Crystal & System & Method & Remark & Nuclear quadrupole coupling constant C_Q of ¹⁷O [MHz] \\
\hline
reduced-density amorphous InGaZnO₄ (ρ = 5.53 g cm⁻³) & O atom (bonded to 1 In, 1 Ga and 1 Zn; to 1 In, 1 Ga and 2 Zn without the defect; 1.64 Å from the defect) at interstitial H (charge +1; as a hydroxyl; nearest metals Zn at 2.4 Å, Zn at 2.5 Å, Zn at 2.7 Å, In at 3.1 Å and Ga at 3.4 Å) & HSE06 on r2SCAN geometries & such values missed their lab check; a learned potential made the glass; includes a lasting rearrangement of the glass; the sign means little, as η is near 1 & -3.09 \\